Simulation summary

## NiSi₂/SiGe(110) interface
r²SCAN with HSE06 band edges results
n-type SBH: 0.63 eV
p-type SBH: 0.41 eV

## ZrB2 on BeTe(001)
r²SCAN with HSE06 band edges results
remark: this method failed a lab check: a barrier's change between two contacts on one III–V crystal; this method failed a lab check: a barrier's change between two nitrides or other such compounds on Si or Ge
n-type SBH: 0.90 eV
p-type SBH: 1.51 eV

## tetragonal Ta₂Si(101) on top of monoclinic TaON(111)
r²SCAN+rVV10 with HSE06 band edges results
remark: this method failed a lab check: a barrier's change between two metals on one substrate
n-type SBH: 0.24 eV
p-type SBH: 2.84 eV

## YSi/Si(111) interface, with interfacial Er
r²SCAN with HSE06 band edges results
remark: this method failed its lab check; 4f levels left out
n-type SBH: 0.44 eV
p-type SBH: 0.68 eV

## Pt3Sn(111) on TiO2-ended SrTiO3(001) (cubic perovskite structure)
r²SCAN+rVV10 with HSE06 band edges results
n-type SBH: 0.82 eV

## Pt₂Ga₃/c-BN(110) interface
r²SCAN with HSE06 band edges results
remark: this method failed its lab check
n-type SBH: 2.43 eV
p-type SBH: 3.35 eV

## Ti₃Au/O-terminated diamond(001) interface
r²SCAN with HSE06 band edges results
remark: this method failed its lab check
n-type SBH: 2.98 eV
p-type SBH: 2.32 eV

## TiSi/AlGaN₂(10-10) interface
r²SCAN with HSE06 band edges results
remark: this method failed its lab check
n-type SBH: 1.64 eV
p-type SBH: 2.55 eV

## Mo₃Si/BeTe(001) interface
r²SCAN with HSE06 band edges results
remark: this method failed a lab check: a barrier's change between two contacts on one III–V crystal; this method failed a lab check: a barrier's change between two nitrides or other such compounds on Si or Ge
n-type SBH: 1.94 eV
p-type SBH: 0.47 eV

## hexagonal PtSb(10-10) on top of antifluorite Na₂O(111)
r²SCAN+rVV10 with HSE06 band edges results
remark: this method failed a lab check: a barrier's change between two metals on one substrate
n-type SBH: 2.08 eV
p-type SBH: 1.51 eV

## Eu/GaAs(001) interface
r²SCAN with HSE06 band edges results
remark: this method failed a lab check: a barrier's change between two contacts on one III–V crystal; this method failed a lab check: a barrier's change between two nitrides or other such compounds on Si or Ge
n-type SBH: 0.37 eV
p-type SBH: 0.85 eV

## Fm-3m LaSe(100) on F-43m GaP(100)
r²SCAN+rVV10 with HSE06 band edges results
remark: this method failed a lab check: a barrier's change between two metals on one substrate
n-type SBH: 1.11 eV
p-type SBH: 1.10 eV